{"formula": "unsupported 6-cation-layer Hf0.5Zr0.5O2 (001) slab cleaved from the tetragonal P42/nmc phase", "case": "layered order with alternate Hf and Zr planes, 3.6 × 3.6 × 5.2 Å reference cell for indices, -3% biaxial lattice strain, no surface passivation", "xc": "r2SCAN+rVV10", "remark": "not checked against measurements", "cation interlayer distance d_1,2, counted from the surface and averaged over the two sides of the slab [angstrom]": 2.684, "cation interlayer distance d_2,3, counted from the surface and averaged over the two sides of the slab [angstrom]": 2.653, "cation interlayer distance d_3,4, counted from the surface and averaged over the two sides of the slab [angstrom]": 2.645}